Calculated properties

At the PBE0 level, CaZn7O8 [#156] (+1.5% isotropic strain within the (10-10) plane) shows a calculated minimum direct band gap of 3.421 eV. At the HISS level, zinc-blende ZnS [F-43m] shows a calculated minimum direct band gap of 3.921 eV. Experiment gives it a band gap of 3.8 eV (cubic, single crystal). According to HSE06, Zn6S3Se2Te [#156] has a calculated minimum direct band gap of 1.243 eV. At the WC level, ordered Rb0.75K0.25I [#65] (-3% isotropic strain within the (001) plane) shows a calculated minimum direct band gap of 3.988 eV. At the DSH level, ordered Cs0.5Rb0.5LiZnO2 [#21] (-1% uniaxial deformation along [001]) shows a calculated minimum direct band gap of 5.841 eV. At the HSE06 level, LiCaP [#187] shows a calculated minimum direct band gap of 2.112 eV. According to HSE06, AlGa2NO7 [#8] has a calculated minimum direct band gap of 4.393 eV. At the LDA level, Ga7AlS8 [P3m1] (+1% uniaxial strain along [11-20]) shows a calculated minimum direct band gap of 1.471 eV.